DFT results

| compound | symmetry | system | functional | remark | substitution energy [eV] |
|---|---|---|---|---|---|
| SrH4O2Cl2 | C2/c, No. 15 | selenium dopant on a chlorine site (SeCl), substituted fraction x = 1/8 | LDA | doubtful: it includes the strain energy of another functional's geometry | 3.55 |
| θ-manganese mononitride | - | chromium dopant on a manganese site (CrMn), substituted fraction x = 1/16 | r2SCAN | - | -0.31 |
| W3MoS3Se5 | Pm | Nb substituting for Mo, 1 in 4 | rVV10 | - | -0.69 |
| ilmenite-type LiNbO3 | R-3 | P substituting for O, 1 in 24 | PBEsol | - | 6.58 |
| sodium calcium tantalum oxide Na3Ca2TaO6 | Fddd, No. 70 | chlorine dopant on an oxygen site (ClO) (site 1 of 2), substituted fraction x = 1/12 | LDA | doubtful: it includes the strain energy of another functional's geometry | 4.33 |
| Ge4SSe3 | Pc, No. 7 | antimony dopant on a selenium site (SbSe) (site 2 of 3), substituted fraction x = 1/12 | r²SCAN+rVV10 | - | 1.65 |
| NaCl-type tin(II) telluride | - | magnesium dopant on a tin site (MgSn), substituted fraction x = 1/16 | r²SCAN+rVV10 | - | -1.22 |
| iridium nickel silicide Ir3Ni5Si8 | Cm, No. 8 | platinum dopant on an iridium site (PtIr) (6-fold site), substituted fraction x = 1/6 | r2SCAN | - | 0.21 |
| In5Ga2As2Sb5 | Cm, No. 8 | germanium dopant on an indium site (GeIn) (site 3 of 5), substituted fraction x = 1/15 | r2SCAN | - | 1.11 |
| Ba5Al5Sn | P-6m2 | Bi substituting for Sn, 1 in 4 | PET-MAD-S 1.6 (machine-learned potential) | - | -0.89 |
| palladium silicide (Pd2Si) | P31m, No. 157 | nickel dopant on a silicon site (NiSi) (site 2 of 2), substituted fraction x = 1/9 | AM05 | doubtful: it includes the strain energy of another functional's geometry | 2.56 |
| PtSSe | - | phosphorus dopant on a selenium site (PSe) (site 3 of 4) in a sheet, substituted fraction x = 1/12 | r²SCAN+SOC | doubtful: it includes the strain energy of another functional's geometry | 1.08 |